DFT results

At the mBJ level, zinc-blende BeSe (F-43m) shows a theoretical largest spacing between adjacent energy levels near the Fermi level of 3.596 eV and a theoretical HOMO-LUMO gap of 3.596 eV. When BeSe (F-43m) is measured, the band gap is 4.0 eV.

According to HSE03, an Ag substitutional on Mg (site 1 of 4) in Mg4GeSiO8 (Ima2) (1/8 substitution) (remark: doubtful: a missing or small moment may come from starting with too little spin, or none) has a theoretical largest spacing between adjacent energy levels near the Fermi level of 2.926 eV, a theoretical HOMO-LUMO gap of 0.000 eV, a net spin magnetization integrated over the cell of 0.000 μB and a maximum atom-resolved spin moment of 0.000 μB.